First-principles data

1. orthorhombic Pd2GaSb(100) slab (space group Pmn2_1, no. 31), slab thickness = 7.5 Å: revPBE DOS near E_F (about ±0.2 eV) 0.417 states/eV per atom
2. wurtzite ZnO (space group P63mc), N substituting for O, 1 in 18: PBE+D3 M_tot per cell 0.935 μB, maximum site-projected spin moment 0.245 μB
3. cubic LuReNiAl(110) slab (space group F-43m, no. 216), slab thickness = 6.7 Å: DFT-PBEsol average nearest-neighbor distance 2.605 Å, separation of the film's two opposite outermost atomic planes 5.291 Å, shortest interatomic distance d_min 2.498 Å
4. trigonal SnSi5(11-20) slab (space group P3m1, no. 156), 4.0 Å thick hydrogen-passivated film: DFT-PBE film thickness t between the outermost non-hydrogen atom centers 2.178 Å, minimum interatomic distance excluding H atoms 2.350 Å
5. orthorhombic ordered PtGe0.5Si0.5(100) slab (space group Pmn2_1, no. 31), slab thickness = 3.6 Å: PBEsol+SOC work function φ 4.80 eV
6. tetragonal MnFeNi2 (space group I-4m2, no. 119): MEAM (force field) (remark: not the ground state) elastic modulus C44 79.01 GPa, ν_VRH 0.338, polycrystalline P-wave velocity 5.516 km/s, transverse elastic wave velocity in the polycrystal 2.731 km/s, Debye temperature Θ_D from the average sound velocity 403.3 K
7. cubic ordered Mg0.75Zn0.25O (space group Pm-3m, no. 221), nitrogen dopant on an oxygen site (N_O) (next to 6 Mg), 1/16 substitution: DFT-PBE cell parameter a 4.285 Å, average nearest-neighbor distance at the 6-coordinate dopant site 2.143 Å, change in average atomic volume 0.683 %
8. CdZnSeTe (space group R3m), Ga substituting for Cd, 1 in 7: revPBE (remark: doubtful: it includes the strain energy of another functional's geometry) substitution energy 0.88 eV